Task: estimate the scalar-relativistic r²SCAN result for an isolated neutral He–Ir atom pair (lowest-energy state found, ratio of the interatomic potential to the unscreened nuclear repulsion) (remark: not checked against measurements).
Answer: V(r)/[Z₁Z₂e²/(4πε₀r)] at a separation of 0.35 Å 0.110, V(r)/[Z₁Z₂e²/(4πε₀r)] at a separation of 0.4 Å 0.0883, V(r)/[Z₁Z₂e²/(4πε₀r)] at a separation of 0.45 Å 0.0713 and V(r)/[Z₁Z₂e²/(4πε₀r)] at a separation of 0.5 Å 0.0576

Q: What does ωB97M-V//ωB97X-D3(BJ) give for the gas-phase dissociative electron attachment e⁻ + Ni(vtms)(CO)2 → Ni(vtms)(CO)⁻ + CO (vtms: vinyltrimethylsilane) (remark: not checked against measurements; the double hybrid and the other functionals disagree)?
A: The thermodynamic threshold energy at 0 K is 0.84 eV.

Task: estimate the RPBE//rev-vdW-DF2 result for the reaction SiF3CH3* → SiF2CH3* + F* on Si-terminated hexagonal MoSi2(10-11).
Answer: activation barrier relative to the adsorbed reactant 1.43 eV and transition-state energy referenced to the vapor-phase reactant 1.52 eV

Q: What does CCSD(T)//ωB97X-D3(BJ) give for the gas-phase dissociative ionization e⁻ + GaMe2(CF3) → GaMe2⁺ + CF3 + 2 e⁻ (remark: not checked against measurements)?
A: The thermodynamic threshold energy at 0 K is 9.32 eV.

Task: estimate the RPBE result for an interstitial B atom (B<sub>i</sub>) in Ni in Fm-3m, No. 225 (in the lowest-lying minimum on its diffusion path) (remark: this method missed its lab check).
Answer: Ω<sub>rel</sub> 8.5 Å³

Task: estimate the r²SCAN+rVV10//rev-vdW-DF2 result for decomposition of surface-bound CH into carbon and H adatoms on Pt(111) (remark: not checked against measurements).
Answer: reaction energy for separately adsorbed reactants and products 0.29 eV

Q: What does r²SCAN on HSE06 geometries give for substitutional Mo (Mo<sub>Si</sub>) in diamond cubic Si (charge -1, spin 1/2, about D2d symmetry, nucleus: Si with 4 Si at 2.35 to 2.36 Å, 3.87 Å from the atom with the most spin, mean of 4 alike)?
A: The atomic spin population (Voronoi partitioning) is 0.018 electrons.

Task: estimate the r2SCAN meta-GGA result for H interstitial in 1:3:2 (In:Ga:Zn) amorphous In-Ga-Zn oxide (O-Ga1Zn2 sites, averaged) (remark: a learned potential made the glass; not checked against measurements).
Answer: energy relative to the mean O site, charge state +1 -0.26 eV

Q: What does HSE06 hybrid DFT give for an Al-on-N antisite defect (Al<sub>N</sub>) in 2H-AlN (most stable configuration of each charge state) (remark: not checked against measurements)?
A: The V<sub>rel</sub> (q = 0) is 20.1 Å³, the formation energy sensitivity to equibiaxial tensile strain in the (001) plane for the defect with charge 0, ∂E<sub>form</sub>/∂ε is -301 meV/% and the formation energy change per unit tensile strain under [100] uniaxial stress, defect charge 0 is -107 meV/%.

Q: What does RPBE give for the Ni adatom on Al-terminated D513 Ni2Al3(10-11) (non-reconstructed surface, lowest-γ termination) (remark: the same calculation in r2SCAN missed its lab check on pure metals' adatoms; a lower path may exist)?
A: The migration energy perpendicular to [010] is 1.56 eV and the E<sub>f</sub> + E<sub>m</sub>, diffusion ⊥ [010], stoichiometric, 300 °C is 2.30 eV.

Task: estimate the r²SCAN on PBEsol geometries result for randomly placed Ti atoms on Si sites in TiSi2 in Cmcm (12.1 per 100 lattice sites, or 18% of the Si sites) (remark: a cell changed shape, which a film might not allow).
Answer: g(E<sub>F</sub>), electronic density of states per atom at the Fermi level 0.50 states/(eV atom)

Task: estimate the r²SCAN+rVV10 result for polar Pca2₁ orthorhombic ZrO<sub>2</sub> ((111) film, +2% biaxial strain, homogeneous switching via Pbcm with O crossing the cation planes).
Answer: mean distance moved by the anions relative to the cations 0.752 Å and mean effective charge of an anion over its switching displacement -2.03 e

Task: estimate the ωB97M-V//ωB97X-D3(BJ) result for bond cleavage in gaseous HfOBr⁻ yielding HfBr⁻ and a neutral O atom (remark: not checked against measurements).
Answer: dissociation energy D_0 8.84 eV

Task: estimate the CCSD(T)//PBE0-D3(BJ) result for the gas-phase reaction Al(OEt)3 → AlH(OEt)2 + MeCHO (remark: not checked against measurements).
Answer: molar enthalpy of reaction, Δ_rH_m, at 298 K 187.5 kJ mol⁻¹

Task: estimate the r²SCAN+rVV10 result for AlMe2(OiPr) adsorbed on amorphous InGaZnO4 with 6.9 OH per nm² (coverage 0.86 × 10¹⁴ cm⁻², molecular state) (remark: one small patch, and a learned potential made the glass; the surface is metastable, as it has a lower form; a bond of the surface opens).
Answer: net charge of the adsorbed species by Bader partitioning 0.14 e and shift in the local vacuum level above the surface upon adsorption 0.13 eV

Task: estimate the HSE06 on r²SCAN geometries result for a Zn atom (neighbours O at 1.89, 1.94, 1.99 and 2.02 Å; nearest metal Ga at 3.05 Å; 3.98 Å from the defect) at an O vacancy (charge +2; the missing O was bonded to 3 In and 1 Zn; nearest metals Zn at 2.1 Å, In at 2.5 Å, In at 2.8 Å, In at 2.9 Å and Zn at 3.2 Å) in In-Ga-Zn oxide (amorphous, 5:1:3 metal atomic ratio) (remark: such values missed their lab check; a learned potential made the glass; includes a lasting rearrangement of the glass; the sign means little, as η is near 1).
Answer: QCC C_Q for Zn-67 -19.2 MHz and EFG asymmetry parameter η 0.90